At the r2SCAN level, FeGeMnV [F-43m] shows a volume of 13.0 Å³/atom.

According to r2SCAN, GdFe6Al6 [Immm] has a largest atomic moment of 7.23 μB, a magnetisation of 0.33 T, a size of the spin polarisation at Fermi level of 0.0 % and a lead of parallel spins over the best other order of -35 meV per magnetic atom. Experiment gives Gd(Fe0.50Al0.50)12 (alloy, ThMn12 type, I4/mmm) a saturation moment per atom of 0.162 μB (300 K, magnetization).